compound	functional	remark	decadic logarithm of the forward rate coefficient in s⁻¹ at 200 °C	decadic logarithm of the forward rate coefficient in s⁻¹ at 300 °C	decadic logarithm of the forward rate coefficient in s⁻¹ at 400 °C	log10 of the reverse rate constant in s⁻¹ at 300 °C, per site at unit coverages
dissociation step *Mo(CH2CHCH2)(CO)2 → *Mo(CH2CHCH2)(CO) + *CO on the (321) facet of Mo	harmonic transition-state theory on r2SCAN+rVV10//rev-vdW-DF2	the same calculation in rev-vdW-DF2 missed its lab check on barriers; the saddle has no imaginary mode on a rigid slab	7.2	8.2	8.8	7.3
the reaction CH3C(C)CH* → CH3C(C)C* + H* on Ru(10-15)	harmonic transition-state theory on RPBE//rev-vdW-DF2	-	0.6	2.9	4.4	4.9